eulytine (Bi4Si3O12), vanadium substitutional on silicon, 1 out of 6 | PBEsol+U | total magnetic moment per cell 0.998 Bohr magnetons | max. atomic spin moment m_s 0.970 Bohr magnetons
CaY2Te3 (calcium yttrium telluride), (010) film, around 9 angstroms thick, outermost calcium swapped out for strontium | DFT (r2SCAN) | work function Φ 2.58 eV
Rh2Co12NiPt in I4/mmm | DFT (r2SCAN) | net magnetic moment μ 1.61 μB/atom
HgZn2Se2Te in P3m1, (11-20) surface, 8.4 Å film | DFT (LDA) | CBM depth below vacuum 4.55 eV
MgY2S3, (100) film, about 8 Å thick ({110} on the underlying cubic axes) | DFT (r2SCAN) | work function Φ 2.90 eV
Li2IrCl6 in R-3 | rMS-RPBEl (remark: doubtful: it includes the strain energy of another functional's geometry) | formation enthalpy -0.91 eV atom⁻¹
InGaAl2N4 (indium gallium aluminum nitride) in Amm2, neutral indium vacancy (VIn), 32-atom cell, chemical potentials of the pure elements | optB88-vdW (remark: doubtful: it includes the strain energy of another functional's geometry) | defect formation energy 5.27 eV
Cu3BiSe4 in I-42m, W substituting for Bi, 1 in 4 | DFT-PBEsol | energy of substitution 0.79 eV